| Formula | Space group | Case | Functional | E_vac − EF [eV] |
|---|---|---|---|---|
| calcium zinc oxide (Ca3ZnO) | Cmcm | (111) face | r²SCAN | 2.79 |